Simulation summary

When rocksalt NiO is calculated with GGA-PBEsol (remark: not the ground state), the density of states N(E) averaged over approximately E_F ± 0.4 eV is 0.939 states/eV per atom and the degree of spin polarisation around E_F is -13.31 %.

When A15 Cr₃Si is calculated with LDA, the density of states N(E) averaged over approximately E_F ± 0.4 eV is 0.675 states/eV per atom.